Crystal, Space group, Theory, Result
tetragonal BaO₈Tl₄V₂, P4₂/mnm, r2SCAN meta-GGA, change of the mean refractive index with pressure 28.84 10⁻³ per GPa; largest stress-optic coefficient 40.98 per TPa; largest acousto-optic figure of merit for longitudinal sound 86.43 10⁻¹⁵ s³/kg; largest Brillouin figure n⁷p²/ρv 899.8 10⁻⁹ m² s/kg
monoclinic Bi₂O₅Rb₄, P2₁/m, r²SCAN+rVV10, change of the mean refractive index with pressure 22.50 10⁻³ per GPa; largest acousto-optic figure of merit for longitudinal sound 37.8 10⁻¹⁵ s³/kg; largest Brillouin figure n⁷p²/ρv 322.8 10⁻⁹ m² s/kg
rhombohedral Cs₃Cu₃P₂, R3̄m, r²SCAN+rVV10, change of the mean refractive index with pressure 42.23 10⁻³ per GPa; largest stress-optic coefficient 59.2 per TPa; largest acousto-optic figure of merit for longitudinal sound 94.41 10⁻¹⁵ s³/kg; largest Brillouin figure n⁷p²/ρv 1187.1 10⁻⁹ m² s/kg
monoclinic BiNaO₂, C2/c, r²SCAN+rVV10, change of the mean refractive index with pressure 27.45 10⁻³ per GPa; largest stress-optic coefficient 30.1 per TPa; largest acousto-optic figure of merit for longitudinal sound 64.27 10⁻¹⁵ s³/kg; largest Brillouin figure n⁷p²/ρv 1522.2 10⁻⁹ m² s/kg
hexagonal AlInS₃, P6₁, r²SCAN+rVV10, change of the mean refractive index with pressure 24.12 10⁻³ per GPa; largest stress-optic coefficient 13.93 per TPa; largest acousto-optic figure of merit for longitudinal sound 24.72 10⁻¹⁵ s³/kg; largest Brillouin figure n⁷p²/ρv 868 10⁻⁹ m² s/kg
monoclinic I₄O₃Tl₂, Cm, r²SCAN+rVV10, change of the mean refractive index with pressure 93.13 10⁻³ per GPa; largest stress-optic coefficient 130.74 per TPa; largest acousto-optic figure of merit for longitudinal sound 522.4 10⁻¹⁵ s³/kg; largest Brillouin figure n⁷p²/ρv 5977.3 10⁻⁹ m² s/kg
monoclinic BaP₂S₆Sn, P2₁, r²SCAN+rVV10, change of the mean refractive index with pressure 66.50 10⁻³ per GPa; largest stress-optic coefficient 19 per TPa; largest acousto-optic figure of merit for longitudinal sound 167.94 10⁻¹⁵ s³/kg; largest Brillouin figure n⁷p²/ρv 3254 10⁻⁹ m² s/kg
NiAs-type barium monoxide, P6₃/mmc, r²SCAN+rVV10, change of the mean refractive index with pressure 5.26 10⁻³ per GPa; largest stress-optic coefficient 14.8 per TPa; largest acousto-optic figure of merit for longitudinal sound 3.03 10⁻¹⁵ s³/kg; largest Brillouin figure n⁷p²/ρv 117 10⁻⁹ m² s/kg
Zn2PCl, I-42d, r2SCAN meta-GGA, change of the mean refractive index with pressure 9.56 10⁻³ per GPa; largest stress-optic coefficient 47.09 per TPa; largest acousto-optic figure of merit for longitudinal sound 9.32 10⁻¹⁵ s³/kg; largest Brillouin figure n⁷p²/ρv 334.4 10⁻⁹ m² s/kg
monoclinic Br₂Cl₂Cu₃Rb, C2, r²SCAN+rVV10, change of the mean refractive index with pressure 57.30 10⁻³ per GPa; largest acousto-optic figure of merit for longitudinal sound 94.9 10⁻¹⁵ s³/kg; largest Brillouin figure n⁷p²/ρv 1052.7 10⁻⁹ m² s/kg
rhombohedral BaHNSr, R3m, r²SCAN+rVV10, change of the mean refractive index with pressure 21.85 10⁻³ per GPa; largest stress-optic coefficient 28.97 per TPa; largest acousto-optic figure of merit for longitudinal sound 31.66 10⁻¹⁵ s³/kg; largest Brillouin figure n⁷p²/ρv 1360 10⁻⁹ m² s/kg
alpha-boron trioxide, -, r²SCAN+rVV10, change of the mean refractive index with pressure 8.77 10⁻³ per GPa; largest stress-optic coefficient 6.1 per TPa; largest acousto-optic figure of merit for longitudinal sound 4.25 10⁻¹⁵ s³/kg; largest Brillouin figure n⁷p²/ρv 204.4 10⁻⁹ m² s/kg